Simulation summary

- Ge2N4Si (P2_1/m, #11), (010) slab, 7.6 Å film: DFT (LDA) electron affinity 5.17 eV
- zinc-blende InAs (F-43m): rev-vdW-DF2 theoretical gap between filled and empty levels 0.000 eV
- L12 Co3Ta, (111) slab, 8.3 Å film: DFT (LDA) (remark: doubtful: it includes the strain energy of another functional's geometry) surface energy 3.23 J/m2
- Cu2Ge2HfTi (I4mm, #107), (100) slab, 3.7 Å film: PET-OMat-S (machine-learned potential) surface energy 1.80 J/m2
- TaWSi2C4 (P3m1), B substituting for C (next to 3 Si and 1 Ta), 1 in 16: DFT-PBE substitution energy 1.15 eV
- LuOs2 (P6_3/mmc, #194): optB88-vdW density of states within about 0.4 eV of the Fermi level 0.903 states/eV per atom
- L12 In3Y, neutral Y-site vacancy (V_Y), 32-atom cell, In-rich: DFT-PBEsol (remark: doubtful) formation energy 0.65 eV
- Ga6N5P (P3m1, #156): GFN1-xTB (tight binding) shear modulus (Hill average) 41.64 GPa, Young's modulus (Hill average) 107.4 GPa, elastic constant C11 143.1 GPa, elastic constant C12 56.02 GPa, elastic constant C13 48.47 GPa, elastic constant C33 175.7 GPa
- S3SeSnTi (P3m1, #156), substitutional Br on the Se site (Br_Se), 1 in 4: PET-OMat-S+D3(BJ) (machine-learned potential) substitution energy -0.73 eV
- cubic GaSb, (110) slab, 17.6 Å film: DFT-PBE mean distance to the nearest neighbour 2.682 Å, distance between the film's outermost nuclei 15.93 Å, shortest distance between two atoms 2.662 Å
- CdHgSTe (R3m): DFT-r2SCAN formation energy -0.38 eV/atom
- beta-CSi, (110) slab, 6.2 Å film, hydrogen-capped: DFT (LDA) ionization potential 5.33 eV